Ba2SrZr2SnO9 (Cmmm, No. 65)
functional: GGA-PBEsol
remark: doubtful: the cell and its end members may not have kept one structure
energy of mixing ΔE_mix (reference states: Ba3Zr2SnO9 and Sr3Zr2SnO9, both in space group Cmmm): 0.977 meV per atom